| Formula | Space group | System | Functional | Mean atomic volume [Å^3/atom] |
|---|---|---|---|---|
| PbZn4SSe4 | R3m | - | vdW-DF3-opt1 | 24.2 |
| CsC2O2 | C2/m | -1.2% strain applied along the [010] axis | MS1 | 19.9 |
| orthorhombic SrCuO2 | - | - | r2SCAN+SOC | 14.2 |
| Ba2CN2I2 | C2/m | - | vdW-DF-C09 | 28.7 |